Computed values

Crystal, Space group, Method, Result
In2GeS, R-3m, PET-OMat-S (machine-learned potential), VRH shear modulus G 19.51 GPa; Young's modulus (Voigt–Reuss–Hill average) 52.00 GPa; c11 75.81 GPa; c12 42.90 GPa; c13 34.34 GPa; c33 90.95 GPa
YAgSe2, C2/m, MACE-MPA-0 (machine-learned potential), VRH shear modulus G 16.41 GPa; Young's modulus (Voigt–Reuss–Hill average) 42.84 GPa; highest zone-center phonon frequency of the computed cell 190.1 cm-1; Poisson's ratio (Hill) 0.305; polycrystalline longitudinal sound velocity 3.275 km s⁻¹; vt (polycrystal) 1.734 km s⁻¹
ZnAg2SnTe4, I-42m, GGA-PBEsol, VRH shear modulus G 14.75 GPa; Young's modulus (Voigt–Reuss–Hill average) 40.04 GPa; c11 58.03 GPa; c12 39.90 GPa; c13 41.01 GPa; c33 60.48 GPa
TaNbMoPd, F-43m, MACE-MPA-0 (machine-learned potential), VRH shear modulus G 45.09 GPa; Young's modulus (Voigt–Reuss–Hill average) 126.8 GPa; c11 255.8 GPa; c12 207.4 GPa; c44 68.34 GPa; Poisson's ratio (Hill) 0.406
Hf2ZrVN4, P3m1, MACE-MPA-0 (machine-learned potential), VRH shear modulus G 136.6 GPa; Young's modulus (Voigt–Reuss–Hill average) 345.0 GPa; c11 439.4 GPa; c12 141.7 GPa; c13 131.8 GPa; c33 493.9 GPa
Ti3TaGa2N2, P3m1, MACE-MPA-0 (machine-learned potential), VRH shear modulus G 97.85 GPa; Young's modulus (Voigt–Reuss–Hill average) 244.6 GPa; c11 278.4 GPa; c12 93.11 GPa; c13 106.6 GPa; c33 300.8 GPa
TaPd, P4/nmm, PET-OMAD-S (machine-learned potential), VRH shear modulus G 57.76 GPa; Young's modulus (Voigt–Reuss–Hill average) 158.9 GPa; c11 257.3 GPa; c12 239.9 GPa; c13 157.3 GPa; c33 295.7 GPa
CaCdV2O7, C2, PET-OMAD-S (machine-learned potential), VRH shear modulus G 27.44 GPa; Young's modulus (Voigt–Reuss–Hill average) 74.11 GPa; highest zone-center phonon frequency of the computed cell 905.9 cm-1; mixing enthalpy with respect to C2/m Cd2V2O7 and C2/m Ca2V2O7 1.242 meV/atom; Poisson's ratio (Hill) 0.350; polycrystalline longitudinal sound velocity 5.540 km s⁻¹
ScClBr2, C2/m, PET-MAD-S 1.6+D3(BJ) (machine-learned potential), VRH shear modulus G 8.09 GPa; Young's modulus (Voigt–Reuss–Hill average) 20.28 GPa; highest zone-center phonon frequency of the computed cell 327.3 cm-1; Poisson's ratio (Hill) 0.254
WRuAl, I4mm, PET-MAD-S 1.6 (machine-learned potential), VRH shear modulus G 107.4 GPa; Young's modulus (Voigt–Reuss–Hill average) 273.0 GPa; c11 333.5 GPa; c12 126.8 GPa; c13 152.5 GPa; c33 263.2 GPa
Mo2RhC, P6_3/mmc, MACE-MPA-0 (machine-learned potential), VRH shear modulus G 83.82 GPa; Young's modulus (Voigt–Reuss–Hill average) 221.3 GPa; c11 280.8 GPa; c12 124.9 GPa; c13 183.8 GPa; c33 340.1 GPa
TiSnTe, P4/nmm, PET-OMat-S (machine-learned potential), VRH shear modulus G 41.46 GPa; Young's modulus (Voigt–Reuss–Hill average) 105.3 GPa; c11 120.4 GPa; c12 72.02 GPa; c13 39.66 GPa; c33 143.0 GPa